At the optB88-vdW//rev-vdW-DF2 level, the dissociation of adsorbed RuH(PF₂) into adsorbed Ru(PF₂) and H on Ru(0001) (remark: this method puts whole depositions too far uphill) shows a reaction energy (each species adsorbed separately) of 0.06 eV. At the r2SCAN+rVV10 level, the reaction SiH2I2 → SiH2I* + I* at a full inhibitor layer of aniline (bound by aniline → C6H6N* + ½ H2; 5.4 per nm²), less one molecule per cell, on clean (111) surface of copper (1.48 nm² cell) (remark: not checked against measurements) shows a reaction energy (from the separated reactants to the adsorbed products) of -0.51 eV. According to optB88-vdW//rev-vdW-DF2, Ta(CH₃CH(CH₂)CH₃)(CH₃)₃Cl(ad) → Ta(CH₃C(CH₂)CH₃)(CH₃)₃Cl(ad) + H(ad) (Al₃Ta(110) slab, Al termination) (remark: this method puts whole depositions too far uphill) has a reaction energy (each species adsorbed separately) of 0.74 eV. According to RPBE//rev-vdW-DF2, the dissociation of adsorbed CNH₂ into adsorbed CNH and H on the Ni/Si-terminated NiSi(111) surface (remark: not checked against measurements) has a reaction energy (each species adsorbed separately) of -0.26 eV. At the optB88-vdW//rev-vdW-DF2 level, the reaction Al(CH3CH(CH2)CH3)3Cl* → Al(CH3CH(CH2)CH3)3* + Cl* on Al/Co-terminated CoAl(110) (remark: this method puts whole depositions too far uphill) shows a reaction energy (each species adsorbed separately) of -0.35 eV. According to optB88-vdW//rev-vdW-DF2, the dissociation of adsorbed SiHF₂ into adsorbed SiHF and F on Rh(211) (remark: not checked against measurements) has a reaction energy (each species adsorbed separately) of 0.17 eV. At the r2SCAN+rVV10 level, the reaction Ga (second layer) + Si (top layer) → Ga (top layer) + Si (second layer) (direct exchange between the top two layers; the two bonded atoms swap places directly, with no adatom or vacancy to help) on clean Si(001)-2×1, strained by +3.0% in its plane (2.51 nm² cell) (remark: not checked against measurements; a bare dimer is flat rather than buckled in some state; on this stretched face a flat dimer may be lower; other bonds change too) shows a reaction energy of -0.54 eV. At the HSE06-D3(BJ)//r2SCAN+rVV10 level, the reaction O-H* + AlMe3 → O-AlMe2* + CH4 (AlMe3 = trimethylaluminium) on Cu2O(100) with 5.6 bridging OH per nm² (a model of copper's native oxide) (1.43 nm² cell) (remark: not checked against measurements) shows a reaction energy (from the separated reactants to the adsorbed products) of -2.37 eV, a reaction energy (from the separated reactants to the separated products) of -2.06 eV, a reaction energy (from the separated reactants to the separated products, with the surface annealed) of -2.34 eV and a desorption energy of the gaseous product of 0.31 eV.